Simulation summary

Calculations on an O atom (bonded to 2 In and 2 Zn at 1.96 to 2.32 Å) in low-density a-InGaZnO<sub>4</sub> model with ρ = 4.75 g·cm⁻³ (no defects, quench #3) with LAK on r2SCAN geometries (remark: such values missed their lab check; a learned potential made the glass) yield a quadrupole coupling C_Q of ¹⁷O of 2.07 MHz.